{"formula": "GaN(10-10)-supported Mn_5 cluster (bare support)", "case": "most stable three-dimensional or standing geometry", "xc": "r2SCAN+rVV10", "shortest Mn-Mn bond length in the cluster [Å]": 2.54, "min. distance to a surface nitrogen atom [Å]": 1.94, "sum of the Bader charges of the cluster atoms [e]": 1.73, "cluster net spin magnetic moment from Hirshfeld analysis [Bohr magnetons]": 4.2, "adhesion energy of the cluster to the support, without cluster relaxation energy (positive = attractive) [eV]": 8.56}
{"formula": "a 5-atom Mn cluster on Ru(0001)", "case": "lowest flat-lying form", "xc": "r2SCAN+rVV10", "remark": "the program warned about an electronic state", "shortest Mn-Mn bond length in the cluster [Å]": 2.79, "min. distance to a surface ruthenium atom [Å]": 2.50, "sum of the Bader charges of the cluster atoms [e]": 2.10, "cluster net spin magnetic moment from Hirshfeld analysis [Bohr magnetons]": 4.4, "adhesion energy of the cluster to the support, without cluster relaxation energy (positive = attractive) [eV]": 14.24}
{"formula": "Mn_3 cluster supported on a WSe2 monolayer", "case": "lowest-energy flat-lying configuration", "xc": "r2SCAN+rVV10", "shortest Mn-Mn bond length in the cluster [Å]": 2.80, "min. distance to a surface selenium atom [Å]": 2.67, "sum of the Bader charges of the cluster atoms [e]": 1.04, "cluster net spin magnetic moment from Hirshfeld analysis [Bohr magnetons]": 14.4, "adhesion energy of the cluster to the support, without cluster relaxation energy (positive = attractive) [eV]": 1.90}
{"formula": "adsorbed Mn cluster of size n = 6 on W(110)", "case": "most stable three-dimensional or standing geometry", "xc": "r2SCAN+rVV10", "shortest Mn-Mn bond length in the cluster [Å]": 2.50, "min. distance to a surface tungsten atom [Å]": 2.58, "sum of the Bader charges of the cluster atoms [e]": 1.02, "cluster net spin magnetic moment from Hirshfeld analysis [Bohr magnetons]": 1.4, "adhesion energy of the cluster to the support, without cluster relaxation energy (positive = attractive) [eV]": 14.38}